{"compound": "InAl3PSb3", "space_group": "Pmm2", "method": "r2SCANh", "calculated band gap E_g [eV]": 1.28}